Simulation summary

crystal; theory; remark; result
interface of InxGa1−xSb (x = 0.25) with InxAl1−xSb (x = 0.1875) on In0.1875Al0.8125Sb(001); HSE06 + SOC; -; "electron barrier from In0.25Ga0.75Sb into In0.1875Al0.8125Sb 0.799 eV; hole barrier from In0.25Ga0.75Sb into In0.1875Al0.8125Sb 0.399 eV; computed band gap of In0.25Ga0.75Sb 0.284 eV; computed band gap of In0.1875Al0.8125Sb 1.482 eV"
largely disordered MgRu/a-Al2O3 interface, interfacial oxygen 4.5 nm⁻²; r²SCAN; a learned potential made the glass; work function of the separated electrode 3.786 eV
Sc5Si3(10-11) on top of tungsten diphosphide (111); r²SCAN+rVV10; -; "work of separation W_sep 2.74 J/m2; shortest interatomic distance across the interface 2.36 Å; contact potential difference Φ(Sc5Si3) − Φ(WP2) -1.36 eV"
P4/mbm YB4(001) on I4/mmm Ba2HfS4(001); r²SCAN+rVV10; -; "shortest interatomic distance across the interface 1.85 Å; dipole potential step across the interface 1.68 eV"